{"formula": "HfO₂ with the monoclinic P21/c structure, Tm acceptors on 6.25% of the cation sublattice, O-site vacancies (1.56%) providing charge compensation", "case": "unstressed, disorder represented by a single Hf₃₀Tm₂O₆₃ quasirandom cell", "xc": "r2SCAN+rVV10", "Bader charge of Tm (average) [e]": 2.19, "Bader charge of Hf (average) [e]": 2.72, "Bader charge of O (average) [e]": -1.36}